DFT results

Formula & Space group & Case & experimental value & Method & Remark & Result \\
\hline
In6GaAlN8 & Cm & neutral In vacancy (site 2 of 6), 32-atom cell & - & r2SCAN+D4 & - & computed widest gap near the Fermi level 0.268 eV; computed gap between filled and empty levels 0.268 eV \\
MgSe & Pmmn & Ag substituting for Mg (site 2 of 2), 1 in 24 & undoped MgSe (zinc blende, F-43m): band gap 4.05 eV (300 K) & LDA & - & computed widest gap near the Fermi level 1.882 eV; computed gap between filled and empty levels 0.128 eV \\
monoclinic GaTe & - & tin incorporated on the tellurium sublattice (Sn_{Te}) (site 3 of 3), 1/18 substitution & undoped GaTe (layered, C2/m): band gap 1.8 eV (0 K) & HSE06+D3(BJ) & - & computed widest gap near the Fermi level 0.704 eV; computed gap between filled and empty levels 0.000 eV \\
MgSeO3 & Pnma, No. 62 & phosphorus incorporated on the oxygen sublattice (P_{O}) (site 2 of 2), 1/24 substitution & - & r2SCAN & - & computed widest gap near the Fermi level 1.841 eV; computed gap between filled and empty levels 1.309 eV \\
PdSnSe3 & C2/m, No. 12 & neutral tin-site vacancy (V_{Sn}), supercell size: 30 atoms & - & PBEsol+SOC & doubtful: the moment doesn't fit the electron count, so bands are partly filled on this k-mesh & computed widest gap near the Fermi level 0.375 eV; computed gap between filled and empty levels 0.000 eV \\
Na2ScAgCl6 & R3, No. 146 & neutral chlorine-site vacancy (V_{Cl}) (site 1 of 2), supercell size: 30 atoms & - & DD-RSH-CAM & doubtful: the run may have ended in a false, metastable or unconverged electronic or spin state & computed widest gap near the Fermi level 4.733 eV; computed gap between filled and empty levels 0.000 eV; largest spin moment on one atom 0.382 μB \\
α-SrCN2 & Pnma & Pb substituting for Sr, 1 in 8 & - & r2SCAN+rVV10+SOC & - & computed widest gap near the Fermi level 3.080 eV; computed gap between filled and empty levels 3.080 eV \\
AgCd2GaTe4 & I-42m & - & - & GW (G₀W₀@r2SCAN) & - & computed widest gap near the Fermi level 1.204 eV; computed gap between filled and empty levels 1.204 eV \\
Ga4NAs2Sb & I-4, No. 82 & selenium incorporated on the antimony sublattice (Se_{Sb}), 1/4 substitution & - & HSE06 & - & computed widest gap near the Fermi level 0.289 eV; computed gap between filled and empty levels 0.000 eV \\
Sr2Sn3O8 & C2/m, No. 12 & phosphorus incorporated on the oxygen sublattice (P_{O}) (site 2 of 3), 1/16 substitution & - & PBEsol & doubtful & computed widest gap near the Fermi level 0.845 eV \\
ScIn2GaO6 & Cm & neutral Ga-on-In antisite (site 1 of 2), 30-atom cell & - & HSE06 & - & computed widest gap near the Fermi level 3.666 eV; computed gap between filled and empty levels 3.666 eV \\
beta-K2SO4-type Ba2SiO4 & - & iron incorporated on the silicon sublattice (Fe_{Si}), 1/4 substitution & - & MN15 & - & computed widest gap near the Fermi level 4.271 eV; computed gap between filled and empty levels 4.271 eV; net spin moment of the cell 4 μB; largest spin moment on one atom 3.152 μB \\
ZrGeO4 & C2/c, No. 15 & - & - & HLE17 & - & computed widest gap near the Fermi level 4.263 eV; computed gap between filled and empty levels 4.263 eV \\
ilmenite-type MgSiO3 & - & zirconium incorporated on the magnesium sublattice (Zr_{Mg}), 1/8 substitution & undoped MgSiO3 (enstatite, Pbca): band gap 8.8 eV (300 K, normal-incidence specular reflectance) & MS-PBEl & - & computed widest gap near the Fermi level 5.361 eV; computed gap between filled and empty levels 0.517 eV \\
CsK2YbP2O8 & P-3m1 & Se substituting for O (site 1 of 2), 1 in 16 & - & HSE06 & 4f levels left out & computed widest gap near the Fermi level 5.006 eV; computed gap between filled and empty levels 5.006 eV \\
Hf3ZrS2Se6 & P3m1 & neutral Se-on-S antisite (site 2 of 2), 36-atom cell & - & PBEsol & - & computed widest gap near the Fermi level 0.254 eV; computed gap between filled and empty levels 0.254 eV \\